Compound	Space group	Method	Result
orthorhombic BaCu2O4	Cmmm, orthorhombic	r2SCAN+U	formation energy -1.4 eV per atom
monoclinic InGaO3	C2/m, monoclinic	PBEsol, with HSE06's band energies	acoustic phonons' share of the electrons' resistance, to the nearest 5% 0.00 %; momentum relaxation time of electrons 42 fs; electron mobility from full matrix elements, along the best axis 340 cm²/(V s); size of the Seebeck coefficient with 10¹⁸ electrons per cm³, by that model 270 μV/K; electrons' density-of-states mass on HSE06's bands 0.26 mₑ; weighted electron mobility, the mobility times the density-of-states mass to the power 3/2 36 cm²/(V s)
CuAuO2	P21/c	r2SCAN+U	shear modulus 22 GPa; Young's modulus 61 GPa
cubic In8GeO8(331) surface	Fm-3m, cubic	PBEsol	work function 4.4 eV